Calculated properties

* hcp lanthanum, -2.25% biaxial strain in the (10-10) plane: DFT-PBE calculated energy gap 0.00 eV [lab value: unstrained La (fcc, Fm-3m): band gap 0 eV (a metal, no gap)]